Calculated properties

## HfSTe, vanadium-for-Hf substitution in a sheet, under +2% of biaxial strain in its plane, 14.3% V
DFT-LDA results
remark: doubtful
workfunction: 5.36 eV

## InGaTe2 (P63mc), sheet, 1 layer
r²SCAN+D3(BJ) results
remark: doubtful
electron affinity (EA): 3.77 eV

## TiTaC2 (R-3m), N-for-C substitution (NC), 1 in 14
GGA-PBEsol results
ΔE_sub: -1.50 eV

## ordered MgIn2Sb0.5As0.5 (Cc)
GGA-PBEsol results
remark: doubtful: the cell and its end members may not have kept one structure
E_mix (ref. MgIn2Sb and MgIn2As, both Cm): 2.505 meV per atom

## alpha-WSi2(001) slab, 7.8 Å film
AM05 results
near-Fermi-level density of states (DOS, window half-width ≈ 0.2 eV): 0.614 states/eV per atom

## ordered MgSn0.5Si0.5N2(100) slab (I-4), 9.4 Å film
GGA-PBEsol results
remark: doubtful: the gap is so narrow that the bands may be crossed or inverted
calculated minimum direct band gap: 0.168 eV

## ordered PbSe0.25Te0.75 (P4/mmm), Sb-for-Te substitution (SbTe) (site 2 of 2), 8.33% Sb
r²SCAN results
remark: doubtful: the moment doesn't fit the electron count, so bands are partly filled on this k-mesh
net spin magnetization integrated over the cell: 0.681 Bohr magnetons
largest single-site spin moment (m_max): 0.116 Bohr magnetons

## Mg2ZnO3 (P-3m1), neutral O vacancy (next to 6 Mg), 24-atom cell
PBE+D3 results
calculated energy gap between occupied and unoccupied states: 1.123 eV